{"formula": "L12-ordered Pt3Cr", "case": "substitutional Zn on the Pt site (Zn_Pt), 1 in 24", "xc": "PBEsol", "density of states within about 0.4 eV of the Fermi energy [states/eV per atom]": 0.978, "DOS spin polarization near EF [%]": 65.80, "total spin moment ms of the cell [μB]": 21.74, "largest atomic spin magnetic moment [μB]": 2.796}